- AlN(10-14) surface in P63mc, wurtzite structure, 18.1 Å slab, relaxed in the 1×1 cell, cut between atomic planes 0.38 Å apart, with Al outermost on both sides, on one of the slab's two faces, for the outermost N atom: r2SCAN meta-GGA (remark: the clean faces are a reconstruction, which may need heat to form; may depend on the slab's thickness) shortest N-Al interatomic distance, lower of 2 distinct values 1.744 Å, distance from nitrogen to the closest aluminum atom (greater of 2 distinct values) 1.789 Å, site-resolved magnetic moment 0.00 μB
- Ti2AlC in P63/mmc, N(i) center, ground-state configuration, N adjacent to 3 Al and 2 Ti: r2SCAN meta-GGA minimum N-Al distance 1.93 Å, minimum N-Ti distance 2.09 Å, distance between the N atom and the closest Al site of the perfect lattice 1.76 Å